ThPaPt2P2 in P-6m2
functional: DFT-PBEsol
bulk resistivity at room temperature: 150 micro-ohm cm